Simulation summary

ScInAl2N4 in P4mm, on the lattice of ScGaAl2N4 by MS2 → hole effective mass mh* harmonically averaged over directions 0.497 m_e